When C₂N₄O₄S₃ [C2/c, No. 15] (at 3 GPa) is calculated with SCAN+rVV10, the calculated minimum direct band gap is 1.807 eV. When C₇H₅P [Pc, No. 7] (at 0.5 GPa) is calculated with HSE06+D3, the calculated minimum direct band gap is 4.036 eV. When LaPb₂BiO₆ [R3̄, No. 148] is calculated with r²SCAN, the calculated minimum direct band gap is 2.136 eV. When C₁₀H₆Br₆N₂O₂ [P1̄, No. 2] is calculated with GW (G0W0@r2SCAN), the calculated minimum direct band gap is 4.062 eV.